Compound  Symmetry  Functional  Result
ScAsTe  Pnma  r²SCAN  nearest-neighbour As–As distance 2.57 angstrom; d_NN(Sc–As) 2.87 angstrom; d_NN(Sc–Te) 2.99 angstrom
Hf₄AuGaC₂  P-6m2, no. 187  r²SCAN  d_NN(Hf–C) 2.26 angstrom; d_NN(Hf–Ga) 2.92 angstrom; d_NN(Hf–Au) 2.93 angstrom
Tl₂Np₂PuS₆  C2/m, no. 12  r2SCAN+rVV10  d_NN(Pu–S) 2.74 angstrom; d_NN(Np–S) 2.76 angstrom; d_NN(Tl–S) 3.23 angstrom
NaErP₂S₆  P-1, no. 2  r²SCAN  d_NN(P–S) 2.01 angstrom; d_NN(Er–S) 2.75 angstrom; d_NN(Na–S) 2.86 angstrom
C₄H₁₂BN  P-1, no. 2  r2SCAN+rVV10  d_NN(H–N) 1.02 angstrom; d_NN(C–H) 1.09 angstrom; d_NN(H–B) 1.22 angstrom
C₄H₁₄N₂O₇S₂Zn  P-1, no. 2  r2SCAN+rVV10  d_NN(H–O) 0.98 angstrom; d_NN(N–H) 1.03 angstrom; d_NN(H–C) 1.09 angstrom; d_NN(O–S) 1.50 angstrom; d_NN(Zn–O) 1.95 angstrom
CuMnTe₄  P2/m, no. 10  r2SCAN+rVV10  d_NN(Cu–Te) 2.57 angstrom; d_NN(Mn–Te) 2.73 angstrom
Ti₆GaSn₂  P-62m, no. 189  r²SCAN  d_NN(Ti–Ga) 2.54 angstrom; d_NN(Ti–Sn) 2.79 angstrom